Simulation summary

Crystal & Symmetry & Theory & Shear modulus [GPa] & Young's modulus [GPa] \\
\hline
ThGeO & Cmcm, orthorhombic & r2SCAN meta-GGA & 65 & 165 \\
RaSnO$_{3}$ & P6$_{3}$/mmc, hexagonal & r2SCAN+rVV10 & 77 & 195 \\
CoAl$_{7}$O$_{12}$ & R-3, rhombohedral & r2SCAN meta-GGA & 164 & 406 \\
TlSbO$_{2}$ & C2/c, monoclinic & r2SCAN+rVV10 & 17 & 42 \\
Sc$_{2}$WO$_{6}$ & P2$_{1}$2$_{1}$2$_{1}$, orthorhombic & r2SCAN meta-GGA & 72 & 190 \\
ScRu3Al2 & P-3m1 & r2SCAN meta-GGA & 86 & 224 \\
CuAlP$_{4}$ & P4$_{1}$, tetragonal & r2SCAN meta-GGA & 51 & 129 \\
Co$_{5}$Ir$_{2}$Pd$_{8}$ & I4/m, tetragonal & r2SCAN meta-GGA & 84 & 221 \\
YNiAl & Pnma & DFT (PBEsol) & 38 & 101 \\
Mg$_{3}$CdO$_{4}$ & Pmmm, orthorhombic & r2SCAN meta-GGA & 98 & 244 \\
HfZrN2 & R-3m & r2SCAN meta-GGA & 161 & 404 \\
SnGeSi$_{2}$ & I-42d, tetragonal & r2SCAN+rVV10 & 51 & 125 \\
CoNiSi & Pnma & r2SCAN meta-GGA & 106 & 276 \\
Mg$_{24}$Zn$_{4}$V$_{3}$MoO$_{32}$ & P4/mmm, tetragonal & r2SCAN+U & 117 & 287 \\
Zn$_{3}$In$_{3}$Al$_{4}$SnSbN$_{12}$ & P1, triclinic & r2SCAN meta-GGA & 83 & 213 \\
Pr$_{3}$Cu$_{3}$Sb$_{4}$ & I-43d, cubic & r2SCAN meta-GGA & 51 & 126 \\
NbReO$_{6}$ & P-1, triclinic & r2SCAN+rVV10 & 55 & 134 \\
Mg$_{4}$ZnS$_{5}$ & P2/m, monoclinic & r2SCAN+rVV10 & 45 & 112 \\
GeSbTe$_{2}$I & P321, trigonal & r2SCAN+rVV10 & 7 & 19 \\
EuY$_{7}$Si$_{7}$O$_{24}$(PO$_{4}$) & P1, triclinic & r2SCAN meta-GGA & 57 & 144 \\
Mg$_{24}$HgZn$_{7}$O$_{32}$ & Pm-3m, cubic & r2SCAN meta-GGA & 111 & 273 \\
Li4NBr & P4/mmm & r2SCAN meta-GGA & 38 & 88 \\
Th5Au2Bi & I4/mcm & r2SCAN+rVV10 & 14 & 40 \\
Hf3GeSe7 & P-3 & r2SCAN meta-GGA & 25 & 59 \\
Ca$_{2}$SnTe$_{3}$ & P-3m1, trigonal & r2SCAN+rVV10 & 27 & 66 \\
alpha2-Au$_{3}$Zn & - & r2SCAN meta-GGA & 35 & 97 \\
Zn$_{2}$SbN$_{3}$ & Imm2, orthorhombic & r2SCAN+rVV10 & 68 & 179 \\
Fe$_{2}$Ni$_{3}$Al & C2/m, monoclinic & r2SCAN meta-GGA & 72 & 190 \\
BaRu$_{4}$P$_{3}$ & P4/mmm, tetragonal & r2SCAN meta-GGA & 52 & 136 \\
Hf$_{2}$N$_{2}$Te & Immm, orthorhombic & r2SCAN meta-GGA & 48 & 127 \\
Cu6SnO8 & Fm-3m & r2SCAN+U+rVV10 & 42 & 116 \\
BaGeC$_{2}$ & Cmcm, orthorhombic & r2SCAN meta-GGA & 43 & 107 \\